DFT results

[PBEsol] Cu5Ni (P-6m2): V/N = 11.2 A^3/atom